{"compound": "rhombohedral KSiF6", "space_group": "R-3m", "method": "DFT (r2SCAN)", "total magnetic moment per atom [μB/atom]": 0.1}
{"compound": "triclinic CuP4O11", "space_group": "P-1", "method": "DFT (r2SCAN)", "total magnetic moment per atom [μB/atom]": 0.1}
{"compound": "trigonal CaEuCu2Sb2", "space_group": "P-3m1", "method": "DFT (r2SCAN)", "total magnetic moment per atom [μB/atom]": 1.2}
{"compound": "AgTi3Te6", "space_group": "R-3", "method": "r²SCAN+rVV10", "total magnetic moment per atom [μB/atom]": 0.0}